First-principles data

mBEEF run on tetragonal K2TeBr4I2 (I4/m, #87), Bi(Te) center, 1 in 4 (remark: doubtful: the moment doesn't fit the electron count, so bands are partly filled on this k-mesh) finished: total magnetic moment per cell = 0.751 Bohr magnetons, maximum spin magnetic moment on a single atom = 0.113 Bohr magnetons
DFT (PBEsol) run on Au3In (Pmmn), (001) surface, 5.1 Å film finished: work function φ = 4.80 eV